According to r2SCAN+SOC, La2CuSn6 (space group Amm2, orthorhombic) has an energy of formation of -0.53 eV/atom. At the MS-PBEl level, a Nb_i[0] center in NbMoN (space group P3m1, trigonal) (27-atom cell) shows a density of states within about 0.4 eV of the Fermi level of 0.500 states/eV per atom. At the optB86b-vdW level, neutral U on the Zn site in UNi4Zn (space group F-43m) (24-atom supercell, elemental reference states) (remark: doubtful: it includes the strain energy of another functional's geometry) shows a defect formation energy of 0.82 eV. At the PBEsol+DMFT level, Cu3NiSe4 (space group P-43m, cubic) shows a largest lasting moment of a d shell in the paramagnet of 0.187 μB, a largest instantaneous moment of a d shell of 1.118 μB and a mass enhancement of the quasiparticles of 1.177. At the DFT (LDA) level, an Ir_In center in A15 Nb3In (1 in 8) shows a density of states within about 0.4 eV of the Fermi level of 1.199 states/eV per atom. According to rev-vdW-DF2, a Hf_Sc center (site 2 of 2) in Sc6GeSe2S3 (space group C2/m, monoclinic) (1 in 18) has a density of states within about 0.4 eV of the Fermi level of 0.458 states/eV per atom. According to DFT-HSE06, K4RhO5 (space group I4) has a lattice constant a of 8.095 Å and a lattice constant c of 5.423 Å. According to DFT-r2SCAN, Cs4Ag2PBi (space group Amm2, orthorhombic) has a theoretical widest gap near the Fermi level of 1.305 eV and a theoretical gap between filled and empty levels of 1.305 eV. At the MACE-MPA-0+D3(BJ) (machine-learned potential) level, Ga12Sn3Sb6TeS2 (space group Fmm2, orthorhombic) shows a shear modulus (Hill average) of 19.39 GPa, a Young's modulus (Hill average) of 51.61 GPa, a highest zone-centre vibration of the computed cell of 234.4 cm⁻¹, an energy of mixing from Ga4SnSb2Te and Ga4SnSb2S in the Fmm2 structure of -6.338 meV/atom, a Poisson's ratio (Hill average) of 0.331 and a longitudinal speed of sound in a polycrystal of 3.793 km/s. At the DFT-r2SCAN level, Co2CuAl2 (space group R-3m, rhombohedral) shows a density of states within about 0.4 eV of the Fermi level of 0.582 states/eV per atom, a spin polarisation near the Fermi level of -39.60 % and a largest spin moment on one atom of 1.605 μB. At the r2SCAN+D4 level, the (001) face of K4InBr5 (space group I4/m, tetragonal) (6.5 Å film) shows an electron affinity of 1.00 eV. According to DFT-PBEsol, a K_Ca center in CaScAuSe3 (space group P21/m, monoclinic) (1 in 4) has a theoretical gap between filled and empty levels of 0.000 eV. At the DFT-HSE06 level, a neutral H interstitial in vacancy-ordered double perovskite Rb2HfCl6 (space group Fm-3m) (36-atom cell, from the pure elements) (remark: doubtful: it includes the strain energy of another functional's geometry) shows a defect formation energy of 3.15 eV. At the vdW-DF3-opt1 level, the (110) face of RbCl2F (space group P4/mmm, tetragonal) (16.8 Å film) shows an electron affinity of 3.83 eV. At the DFT (LDA) level, SrSbS2I (space group P21/m) shows a mean electron mass of 0.33 m_e. At the DFT-r2SCAN level, YBiMo2N6 (space group C2/c) shows a mean electron mass of 0.72 m_e.